* Zn3CdSe2Te2 in R3m, #160: SevenNet-0 (machine-learned potential) cell volume per atom 22.8 Å³/atom
* Hf5SSe5Te4 in P3m1, #156: rev-vdW-DF2 cell volume per atom 26.5 Å³/atom
* CoPtPd2 in I-4m2: EAM (force field) (remark: without LO-TO splitting) ω_max(Γ) 230 cm^-1
* PtNiTe10 in C2/m, #12, (001) biaxial strain, ε = +2%: SevenNet-l3i5 (machine-learned potential) cell volume per atom 30.3 Å³/atom
* CdLi2SiS3Te in Cm, #8: r2SCAN directional harmonic mean hole mass ⟨1/m_h*⟩⁻¹ 1.028 mₑ
* Cl in C2/m, #12: LDA average electron effective mass 0.74 mₑ
* AuAgBr5 in C2/m, +1.6% biaxial strain in the (100) plane, other dimensions held: EV93 DOS near E_F (about ±0.2 eV) 0.374 states/eV per atom
* In3AgHf4 in I4/mmm, #139: vdW-DF-cx DOS near E_F (about ±0.2 eV) 0.773 states/eV per atom
* MoReVNbB4 in Amm2, #38, (100) biaxial strain, ε = -0.5%: r2SCAN d_max from Re to its first coordination shell 2.419 Å, strain perpendicular to the (100) plane 0.340 %
* AlMo4 in I4/m, #87: PBEsol E_form -0.11 eV per atom
* AlInCu2O4 in P2/m, #10, under an applied pressure of 3 GPa: HSE06 calculated electronic band gap 2.60 eV
* Mn2La in Fd-3m, #227: PBEsol (remark: not the ground state) incompressibility 108 GPa